Computed values

Calculations on Ba3CaRu2O9 (space group P-3m1) with DFT (PBEsol) yield a density of states within about 0.4 eV of the Fermi level of 0.589 states/eV per atom.

Calculations on the (100) face of zirconium rhodium copper silicide (ZrRhCuSi$_{2}$) (space group #119) (thickness t = 3.7 Å) with r2SCAN+SOC yield a surface energy of 2.10 J/m2.

Calculations on HfZr7N8O4 (space group Imm2) with hybrid DFT (HSE06) yield an energy of mixing from Hf2N2O and Zr2N2O in the I4/mmm structure of 0.246 meV/atom.

With r2SCAN+rVV10, we obtain for a freestanding sheet of thallous oxide (space group #166) (2-layer slab) a hole mass (harmonic mean over directions) of 0.597 m_e.